| Formula | Symmetry | Method | Volumetric mass density [g/cm3] | E_coh per atom [eV/atom] | Total DOS at the Fermi energy [per eV per atom] |
|---|---|---|---|---|---|
| La3Lu | Pm-3m | r²SCAN | 7.00 | 4.00 | 1.14 |